{"compound": "(101) surface of α-cristobalite SiO2 with 4.9 Q³ silanols/nm²", "system": "band of the C-H stretch of CH bonded to two C and Hf (4 modes per cell) at the reacting site after the step O-H* + Hf(MeCp)2Me(OMe) → O-Hf(MeCp)Me(OMe)* + MeCpH, cell area 1.6 nm²", "method": "PBEsol", "remark": "not checked against measurements; the product may have lower forms; rough, from few k-points", "infrared intensity (per cell, summed over both in-plane directions) [km/mol]": 15}